At the GFN1-xTB (tight binding) level, Pt4Ag2Se7S in C2, #5 (two solute atoms near each other) shows a N(E) within ~0.4 eV of EF of 0.492 states/eV per atom and an energy change ΔE on forming the pair from isolated defects of -0.010 eV.
According to LDA, Sr substituting for Ta (7-fold site) in Ta3B4 in Immm (1 in 15) has a N(E) within ~0.4 eV of EF of 0.237 states/eV per atom.
At the r2SCAN+SOC level, a neutral platinum antisite on the silicon site (9-fold site) in Pt2NiSi4 in R-3m, #166 (28-site supercell) shows a N(E) within ~0.4 eV of EF of 0.338 states/eV per atom.
At the r2SCAN level, Ti5Ru6Zn in C2/m, #12 shows a N(E) within ~0.4 eV of EF of 0.488 states/eV per atom.
According to rev-vdW-DF2, Ba2Sr2Cu in P4/mmm has a N(E) within ~0.4 eV of EF of 1.129 states/eV per atom.
According to PBEsol, Zr5TiTa2N2 in I4/mmm, #139 has a N(E) within ~0.4 eV of EF of 0.730 states/eV per atom, a Hill shear modulus of 88.13 GPa, a VRH Young's modulus of 225.4 GPa, a maximum zone-centre phonon frequency ω_max of the modelled cell of 594.8 cm⁻¹, a νH of 0.279 and a longitudinal wave speed cL in a polycrystal of 5.741 km s⁻¹.
According to HSE06, a neutral calcium vacancy in Ca2ZrPd9 in P4/mmm, #123 (24-site supercell) has a N(E) within ~0.4 eV of EF of 0.467 states/eV per atom.
At the HSE06 level, a neutral Mg-on-Au antisite (4-fold site) in Sr2MgAu3Al4 in P-4m2 (30-atom cell) shows a N(E) within ~0.4 eV of EF of 0.414 states/eV per atom.
According to rVV10, Sb8Te3 in C2/m has a N(E) within ~0.4 eV of EF of 0.204 states/eV per atom.
According to PBEsol, a neutral oxygen vacancy in La2ZnO2 in I4/mmm, #139 (25-site supercell) has a N(E) within ~0.4 eV of EF of 0.619 states/eV per atom.
According to PBEsol, Pb substituting for Bi in La4BiAsSe2 in P2/m (25% Pb) has a N(E) within ~0.4 eV of EF of 0.434 states/eV per atom.
According to vdW-DF-cx, Hf3Rh2In3 in P-62m has a N(E) within ~0.4 eV of EF of 0.485 states/eV per atom.
According to r2SCAN+rVV10, a chlorine-on-fluorine substitution (site 1 of 6) in PdAgF6 in P-1, #2 (1 out of 36) (remark: doubtful: the average over energy may be far from the value at the Fermi level itself, and can even change the other way) has a N(E) within ~0.4 eV of EF of 0.477 states/eV per atom.
At the HSE06 level, Pd substituting for Cu in CuO in P42/mmc (5% Pd) shows a N(E) within ~0.4 eV of EF of 0.368 states/eV per atom.
According to LDA, PuGa3 in P6_3/mmc, #194 (remark: not the ground state) has a N(E) within ~0.4 eV of EF of 1.823 states/eV per atom, a spin polarization near the Fermi level of 75.86 % and a max. atomic spin moment ms of 4.777 μ_B.
At the AM05 level, a molybdenum-on-iron substitution in MnFe in P-6m2, #187 (1 out of 18) shows a N(E) within ~0.4 eV of EF of 1.230 states/eV per atom.
According to GFN1-xTB (tight binding), TaW3S2Se6 in P-6m2, #187 has a N(E) within ~0.4 eV of EF of 0.263 states/eV per atom.
At the PBEsol level, hexagonal Laves phase LuRe2 shows a N(E) within ~0.4 eV of EF of 0.711 states/eV per atom.
According to TM, Ag3Br5 in C2/m, #12 has a N(E) within ~0.4 eV of EF of 0.434 states/eV per atom.
At the LDA level, a neutral Nb vacancy in TaNb2Si2 in P4/mbm (30-atom cell) shows a N(E) within ~0.4 eV of EF of 0.447 states/eV per atom.
At the PBEsol level, a ruthenium-on-iridium substitution in LaIrO4 in P2_1/c, #14 (1 out of 4) shows a N(E) within ~0.4 eV of EF of 0.596 states/eV per atom, a spin polarization near the Fermi level of -5.30 %, a total magnetization of the cell of 0.762 μ_B and a max. atomic spin moment ms of 0.687 μ_B.
According to AM05, a neutral Pd-on-Sb antisite (site 2 of 3) in Sr2CaPd3Sb4 in P-4m2 (30-atom cell) has a N(E) within ~0.4 eV of EF of 0.459 states/eV per atom.
At the HSE06 level, RuPt4Pd in P4/mmm, #123 (remark: doubtful: the cells may be in different spin or electronic states, so their differences needn't come from the stated change) shows a N(E) within ~0.4 eV of EF of 0.922 states/eV per atom.
At the r2SCAN level, BaZn2Si2 in I4/mmm shows a N(E) within ~0.4 eV of EF of 0.168 states/eV per atom.